Compound, Case, Theory, Remark, "Reaction energy relative to isolated adsorbed species, without coadsorbate interactions [eV]"
decomposition of *CCHC to *CHC and *C on O-modified Ir(211) (O adatom coverage 5.5 nm⁻²), 1.09 nm² surface supercell, RPBE//rev-vdW-DF2, not checked against measurements, -0.56